{"compound": "MnAl5 intermetallic", "space_group": "P6322", "system": "(10-10)-oriented surface, 12.4 Å thick film", "method": "LDA", "remark": "doubtful", "calculated band gap [eV]": 0.00}
{"compound": "post-perovskite IrCaO3", "system": "(110)-oriented surface, 12.1 Å thick film", "method": "HSE06", "remark": "doubtful", "ionization energy [eV]": 5.58}
{"compound": "Nb2Ru intermetallic", "space_group": "I4/mmm", "system": "(001)-oriented surface, 19.1 Å thick film", "method": "optB88-vdW", "DOS within ~0.2 eV of EF [states/eV per atom]": 1.319}
{"compound": "Bi2Te3-type In2Te3", "space_group": "R-3m", "system": "Sc substituting for In, 1 in 14", "method": "HSE06", "DOS within ~0.4 eV of EF [states/eV per atom]": 0.215}
{"compound": "indium aluminum phosphide In2Al3P5", "space_group": "Cm", "method": "r²SCAN", "a-axis lattice constant [Å]": 13.21, "unit-cell parameter b [Å]": 3.984, "c lattice constant [Å]": 9.772}
{"compound": "hafnium zirconium nickel arsenide Hf2Zr2Ni3As8", "space_group": "P-4m2", "system": "silicon-on-arsenic substitution (Si_As) (site 3 of 4), dopant: Si, 12.5%", "method": "WC", "DOS within ~0.4 eV of EF [states/eV per atom]": 0.498}
{"compound": "TaWS3Se", "system": "P substituting for S (site 1 of 3) in a sheet, 1 in 18", "method": "r²SCAN", "remark": "doubtful", "workfunction [eV]": 5.68}
{"compound": "zirconium molybdenum oxide ZrMoO5", "space_group": "C2/c", "system": "chlorine-on-oxygen substitution (Cl_O) (site 2 of 3), on 1 of 20 sublattice sites", "method": "DD-r2SCANH", "remark": "doubtful: the result may have an error that comes from the set-up or the analysis", "max. atomic spin moment ms [μ_B]": 0.499}